DFT results

[LAK] Heusler SnNi2Mg, r2SCAN-optimized geometry: resistivity–mean free path product, constant-λ approximation = 8.24 ×10⁻¹⁶ Ω m²
[HISS] one Cl atom replacing one O atom in amorphous In-Ga-Zn oxide (In:Ga:Zn atomic ratio 1:3:2), on O site, pre-defect bond distances 1.82 Å to Ga and 1.99/2.00/2.02 Å to Zn, EC − EF = 0, w.r.t. ½Cl2 and ½O2 (remark: a learned potential made the glass; not checked against measurements; one site in one model; includes a lasting rearrangement of the glass): E_f (q = -1) = 3.06 eV
[ωB97X-D3(BJ)] homogeneous gas-phase protolytic reaction between IrCl3 and CH3OH producing Ir(CH3O)Cl2 and HCl (remark: a ground state's spin is unsure): ΔS of reaction at 1 bar and 298 K = -25.9 J/(mol K), reaction zero-point energy change ΔE_ZPE = -9.4 kJ mol⁻¹
[DFT (PBEsol)] Ta2Si [I4/mcm], interstitial Ta (remark: the same calculation in r2SCAN missed its lab check on diffusion in compounds; its lowest form is Ta on Si's site plus Si interstitial): basal-plane migration energy = 1.35 eV, basal-plane diffusion activation energy Q, E_f + Em, stoichiometric composition at 300 °C = 8.47 eV, in-plane (basal) migration barrier Em (reference: lowest metastable intermediate on the path) = 0.70 eV, migration barrier along c = 1.30 eV, defect formation energy plus migration barrier along the c axis, stoichiometric crystal at 300 °C = 8.42 eV, Em (∥ c) from the lowest metastable minimum on the path = 0.65 eV
[optB88-vdW//rev-vdW-DF2] surface reaction Mo(NH)Cl4(ads) + H(ads) → Mo(NH)Cl3(ads) + HCl(ads) on Mo/N-terminated β-Mo2N(001) (remark: the same calculation in rev-vdW-DF2 missed its lab check; close to its periodic image, so may depend on the cell's size; only an estimate, as no saddle converged): activation energy relative to the separately adsorbed reactants = 3.03 eV
[DFT (r2SCAN)] Ga2O3 with an amorphous structure, Ga atom (bonded to 4 O; 3.97 Å from the defect) at an O vacancy holding two H (charge 0; as two H on metals; the missing O was bonded to 4 Ga; nearest metals Ga at 1.8 Å, Ga at 2.1 Å, Ga at 2.2 Å, Ga at 2.3 Å and Ga at 3.2 Å) (remark: not checked against measurements; a learned potential made the glass; with the core hole its sign may differ): initial-state Ga 1s binding energy relative to the average for gallium in the defect-free film = -0.33 eV, initial-state Ga 1s core-level shift (CLS) from the same atom's binding energy in the pristine structure = 0.11 eV
[RPBE ΔSCF on r²SCAN+rVV10 geometries] bare W(110) surface, surface W atom (bonded to H and 10 W, and to C and Pt of the adsorbate; 0.1 Å above the adsorbate-free surface's top heavy atom) beside reacted Pt(MeCp)Me3 (split into C8H13Pt (on W) and CH3 (on W)), coverage = 0.88/nm2 (remark: its lab check passed, but had no case like this; other products may be lower): W 4f7/2 XPS peak position on a Fermi-referenced binding-energy scale calibrated with one measured line = 31.34 eV, W 4f7/2 CLS relative to the substrate component = -0.05 eV
[DFT-LDA] wurtzite-structure Al0.75Sc0.25N with 2.08% of its cation sites occupied by La, no applied stress, one SQS realization with cell contents Al35Sc12LaN48: c-axis longitudinal speed of sound under open-circuit conditions = 8.93 km s⁻¹
[DFT-LDA] niobium- and nitrogen-doped tetragonal HfO2 (space group P42/nmc) with Nb on 6.25% of the cation sites and N on 3.12% of the anion sites, no applied stress, one SQS realization with cell contents Hf30Nb2O62N2 (remark: the same calculation in r2SCAN+rVV10 missed its lab check): relative energy with respect to the ferroelectric Pca2_1 phase = 62.1 meV per formula unit
[rev-vdW-DF2] CHCHCHCHCH* + O* -> CHCHCHCHC* + OH* on Co (0001): transition-state C–H bond length for the bond being broken = 1.42 Å, dTS(H-O), forming bond = 1.27 Å, abs(ν_imag) at the TS, rigid slab = 1514 cm⁻¹, q_ads(TS), net Bader charge = -1.65 e, zero-point energy contribution to the forward activation barrier = -0.09 eV
[DFT (r2SCAN)] InGaZnO4 with an amorphous structure, In atom (neighbours O at 2.09, 2.14, 2.17, 2.32 and 2.41 Å; H at 1.90 Å; nearest metal Zn at 3.05 Å; 1.9 Å from the defect) at interstitial H (charge -1; as H on metal; nearest metals In at 1.9 Å, Zn at 2.1 Å, Ga at 2.1 Å, Zn at 2.3 Å and In at 3.1 Å) (remark: not checked against measurements; a learned potential made the glass; usually not the lowest form at this charge; without the cell's charged background, about 0.2 eV higher per unit of positive charge; with the core hole its sign may differ): initial-state In 1s binding energy relative to the average for indium in the defect-free film = 0.11 eV, initial-state In 1s core-level shift (CLS) from the same atom's binding energy in the pristine structure = -0.18 eV
[r²SCAN with HSE06 band edges + a hydrogenic model with r²SCAN's band mass] B20 ruthenium monosilicide, S dopant on a Si site (remark: an unsure finite-size correction; spin-orbit coupling matters here, and is left out; a level near a band edge may be too shallow; this method missed its lab check): trap level Et − Ev (+2/+1) = 0.70 eV, trap depth Ec − Et (+2/+1) = 0.05 eV, trap level Et − Ev (+1/0) = 0.73 eV, trap depth Ec − Et (+1/0) = 0.01 eV
[r²SCAN+rVV10] wurtzite ZnO with Mg on 25% of the cation sites, stress-free, one quasi-random Zn36Mg12O48 cell: cell volume normalized per cation site = 23.42 Å3, axial ratio c/a = 1.598, ⟨u⟩ = 0.3821
[r²SCAN+rVV10] bilayer of α-In2Se3-type Ga2Se3 (fourfold side down) on α-In2Se3-type Ga2Se3 (fourfold side up) in AcBbA BaAcB stacking, site letters run upward through the stack, cations lowercase and anions uppercase (remark: not checked against measurements): top of the valence band at 0.32 of the distance from Γ to M referred to the vacuum level above = -6.371 eV, fraction of the VBM state localized on layer 1 from the bottom = 50 %, fraction of the VBM state localized on layer 2 from the bottom = 50 %, Γ-point CB edge position vs. top vacuum level = -5.103 eV, contribution of layer 1 from the bottom to the conduction band minimum = 50 %, contribution of layer 2 from the bottom to the conduction band minimum = 50 %
[DFT-LDA] HfO2 (Pca2₁), (111) film, +3% biaxial strain, homogeneous switching via Pbcm with O crossing the cation planes (remark: the same calculation in r2SCAN+rVV10 missed its lab check; real films switch at far lower fields): forward intrinsic coercive field (maximum-slope estimate from the switching path) = 19.2 MV/cm, intrinsic Ec from the steepest slope of the path (backward) = 19.2 MV/cm
[r²SCAN+rVV10] one H2 molecule on free-standing graphene with a divacancy whose 4 rim atoms are replaced by N (remark: r2SCAN+rVV10 missed its lab check on the few such cases measured; the molecule can also react with the sheet): physical adsorption energy (negative = energetically favorable) = -0.104 eV
[r²SCAN+rVV10] MeNH2 adsorbed on bare Cu(111), 1.14 intact molecules per nm²: deformation energy of the surface = 0.08 eV, adsorbate preparation energy = 0.01 eV, interaction energy of the strained adsorbate and surface in the distortion/interaction analysis = -1.08 eV, Ec^nl contribution to E_ads = -0.24 eV
[rev-vdW-DF2] decomposition of adsorbed SiBrI to adsorbed SiBr and adsorbed I on silicon-terminated HfSi(210) (indexed with b < c < a) (remark: not checked against measurements): ΔE_rxn (species adsorbed separately) = -0.11 eV
[r²SCAN+rVV10] Hf(OiPr)4 adsorbed on amorphous Si3N4 with 4.3 NH2 and 4.3 NH per nm², 0.43 intact molecules per nm² (remark: partly dissociated, with a bond stretched by over 18%; one small patch, and a learned potential made the glass; the surface is metastable, as it has a lower form; a bond of the surface opens): closest bonding distance of adsorbate Hf to surface N = 2.28 Å, closest bonding distance of adsorbate O to surface Si = 1.70 Å, largest Hf-O bond length change, adsorbed minus free molecule = 0.374 Å, largest C-O bond length change, adsorbed minus free molecule = 0.068 Å
[r²SCAN-D4//ωB97X-D3(BJ)] the gas-phase dissociative electron attachment e⁻ + Hdmamp → dmamp⁻ + H, parent molecule: 1-dimethylamino-2-methyl-2-propanol, dmamp: 1-dimethylamino-2-methyl-2-propoxyl radical (remark: not checked against measurements): 0 K thermochemical limit for the reaction = 2.37 eV
[G0W0@r²SCAN + r²SCAN relaxation energies] ferroelectric orthorhombic zirconium dioxide, Se dopant on an O site, 4a site, nearest neighbours 3 Zr + 1 O, d_avg = 2.23 Å (remark: an unsure finite-size correction; the host's gap may be too narrow; not converged with the cell's size; not checked against measurements): trap level Et − Ev (+4/+2) = 1.28 eV
[r²SCAN with a full core hole] amorphous InZnO_x (In/Zn = 1/1), O atom (neighbours Zn at 2.01 Å (which has 4 O), Zn at 2.05 Å (4 O), In at 2.18 Å (6 O), In at 2.19 Å (6 O)), sample 1, generated by quenching, no defect introduced, smeared by 1 eV, energy axis anchored to the peak position measured for ZnO (remark: not checked against measurements; a learned potential made the glass): maximum cross-section σ_max of the 1st of 2 O K-edge absorption peaks = 0.94 Mb, O K-edge XANES peak height (absolute cross section, 2nd of 2 peaks) = 1.03 Mb
[DFT (PBEsol)] Pca2₁ ZrO2 with 6.25% Y on cation sites, compensated by vacancies on 1.56% of O sites, (001) layer, -1% biaxial strain, one quasi-random Zr30Y2O63 structure, lowest polarization-inversion path found with no constraint on the path, 32 formula units (remark: not checked against measurements): energy barrier for polarization reversal = 25.5 meV per formula unit
[optB88-vdW//rev-vdW-DF2] CHCCHCCH* + O* -> CHCCHCC* + OH* on Ru (0001) (remark: not checked against measurements): ΔE_rxn (species adsorbed separately) = 0.79 eV
[DFT (PBEsol)] wurtzite-structure GaN with 16.7% of its cation sites occupied by Er, unstressed single-domain crystal, disorder represented by a single Ga40Er8N48 quasirandom cell (remark: the same calculation in r2SCAN+rVV10 missed its lab check): 33 component of the piezoelectric strain tensor d = 7.3 pm/V, 31 component of the piezoelectric strain tensor d = -3.3 pm/V, 15 component of the piezoelectric strain tensor d = -4.2 pm/V, effective piezoelectric coefficient d33,f of a clamped film along c = 4.66 pm/V
[DFT (r2SCAN)] InAs (F-43m) with Si on 3.12% of the In sites (5.6×10²⁰ cm⁻³), periodic array of neutral dopants, at the undoped r2SCAN+rVV10 lattice, no spin-orbit coupling (remark: not checked against measurements; the Fermi level is uncertain; the sampled k-points may miss some valleys): EF − E_CBM = 1.315 eV
[CCSD(T)//ωB97X-D3(BJ)] the gas-phase dissociative electron attachment e⁻ + CH2=CHCN → CH2CCN + H⁻, parent molecule: acrylonitrile (remark: not checked against measurements): 0 K thermochemical limit for the reaction = 3.81 eV
[LAK on r²SCAN geometries] SiGe (F-43m) at 6.25% Bi occupancy of the Ge site (1.5×10²¹ Bi atoms per cm³), ordered alloy, periodically repeated neutral dopants, lattice constants fixed at the undoped r2SCAN values, no SOC (remark: not checked against measurements): rigid-band EF − E_CBM of the pure host at equal electron concentration = 0.348 eV, electronic density of states at EF from the undoped band structure, rigidly filled with the same number of conduction electrons = 7e+21 per eV per cm³
[r²SCAN + Landauer transport] the Σ49 (9-14)[11-2] symmetric tilt grain boundary in fcc Rh (remark: this method missed its lab check): RA product = 0.417 fΩ m², mean reflection coefficient for electrons = 49.5 %, Landauer conductance divided by cross-sectional area = 1.189 ×10¹⁵ S/m²
[ωB97M-V//ωB97X-D3(BJ)] the gas-phase ion-pair formation e⁻ + MoCp(NO) → MoCp⁺ + NO⁻ + e⁻ (remark: not checked against measurements; a ground state's spin is unsure; spin-contaminated): 0 K thermochemical limit for the reaction = 8.76 eV
[DFT (r2SCAN)] interstitially incorporated O2 molecule in amorphous-phase In2O3, charge 0, as a triplet O2 molecule, with O bonded to In at 2.50 Å, and O bonded to no metal (remark: a learned potential made the glass): O–O bond distance = 1.216 Å, highest defect-mode frequency in the harmonic, fixed-host approximation = 1477 cm⁻¹, ⟨q_Bader⟩ of those O atoms = -0.08 e
[rev-vdW-DF2] Mo((CH3)3CN) surface species on the (321) facet of Mo: shortest adsorbate-surface Mo-Mo bond length = 2.39 Å, shortest interfacial N–Mo bond, adsorbate N to surface Mo = 2.09 Å, longest C-C bond length in the adsorbate = 1.54 Å, adsorbate Mo–N bond length = 2.11 Å, adsorbate C–N bond length = 1.49 Å